Computed values

Q: What does the study of doping limits (r2SCAN, against HSE06's band edges) give for Sn4C2O12P2 (P21/c)?
A: The n-type Fermi-level pinning position below the conduction band edge is 0.86 eV.

Task: estimate the the study of doping limits (r2SCAN, against HSE06's band edges) result for CuGaSeS (Cc).
Answer: n-type Fermi-level pinning position below the conduction band edge 0.56 eV, lowest Fermi level attainable by p-type doping, referenced to the VBM -0.29 eV and lower of the two doping limits, each measured into the gap from its band edge -0.29 eV

Task: estimate the the study of doping limits (r2SCAN, against HSE06's band edges) result for Ag2CdSiTe4 (I-42m).
Answer: n-type Fermi-level pinning position below the conduction band edge 0.59 eV and lowest Fermi level attainable by p-type doping, referenced to the VBM 0.07 eV

Task: estimate the the study of doping limits (r2SCAN+rVV10, against HSE06's band edges) result for ordered Mg0.5Zn0.5S (P-4m2).
Answer: n-type Fermi-level pinning position below the conduction band edge 0.11 eV, lowest Fermi level attainable by p-type doping, referenced to the VBM 0.16 eV and larger of the n-type and p-type doping limits 0.16 eV

Q: What does the study of doping limits (r2SCAN, against HSE06's band edges) give for chalcopyrite AlCuS2 (I-42d)?
A: The n-type Fermi-level pinning position below the conduction band edge is 1.475 eV and the lowest Fermi level attainable by p-type doping, referenced to the VBM is -0.28 eV.

Task: estimate the the study of doping limits (r2SCAN+rVV10, against HSE06's band edges) result for SrSbSe3 (P212121).
Answer: n-type Fermi-level pinning position below the conduction band edge 0.09 eV and lowest Fermi level attainable by p-type doping, referenced to the VBM -0.04 eV

Q: What does the study of doping limits (r2SCAN, against HSE06's band edges) give for InZnAgSe3 (Cm)?
A: The n-type Fermi-level pinning position below the conduction band edge is -0.15 eV, the lowest Fermi level attainable by p-type doping, referenced to the VBM is 0.05 eV and the larger of the n-type and p-type doping limits is 0.05 eV.

Q: What does the study of doping limits (r2SCAN+rVV10, against HSE06's band edges) give for GeTe2 (P21/c)?
A: The n-type Fermi-level pinning position below the conduction band edge is -0.063 eV and the lowest Fermi level attainable by p-type doping, referenced to the VBM is 0.07 eV.